DFT results

1. ordered Mg₀.₂₅Zn₀.₇₅S₀.₅Se₀.₅ (space group P3m1), under 2 GPa: GGA-PBEsol change in volume -2.807 %
2. LiNiOS (space group R3m), under 16 GPa: GGA-PBEsol change in volume -13.07 %
3. PbSnSSe (space group P6̄m2), under 1 GPa: r2SCAN+rVV10 change in volume -5.955 %
4. wurtzite gallium antimonide, under 3 GPa: GGA-PBEsol change in volume -5.035 %
5. ordered SnS₀.₅Se₁.₅ (space group P3m1), under 3 GPa: PBE+D3(BJ) change in volume -7.102 %
6. Pb₃Ti₂SiO₉ (space group P4/mmm), under 5 GPa: GGA-PBEsol change in volume -2.409 %
7. rhenium hexachloride (ReCl₆) (space group R3̄), under 6 GPa: r2SCAN+rVV10 change in volume -15.36 %
8. ordered InAs₀.₂₅Sb₀.₇₅ (space group P4̄m2), under 3 GPa: GGA-PBE change in volume -6.289 %
9. MgCu₂SiO₄ (space group P3̄m1), under 2 GPa: GGA-PBE change in volume -1.599 %
10. CuScO2 (space group P-6m2), at 5 GPa: GGA-PBEsol change in volume -3.125 %
11. Sb₂PI (space group P3m1), under 3 GPa: r2SCAN+D3(BJ) change in volume -6.661 %
12. V₄CN₃ (space group P3m1), under 3 GPa: r²SCAN change in volume -1.319 %
13. PbHgS₂ (space group R3m), under 4.5 GPa: r2SCAN+D3(BJ) change in volume -5.737 %
14. ordered Mg₀.₅Cd₀.₅C₆ (space group P6/mmm), under 15 GPa: GGA-PBEsol change in volume -19.86 %
15. W₂MoReS₈ (space group P3m1), under 2 GPa: PBE+D3(BJ) change in volume -3.318 %
16. Mo₃O (space group P3̄1c), under 4.5 GPa: GGA-PBEsol change in volume -1.616 %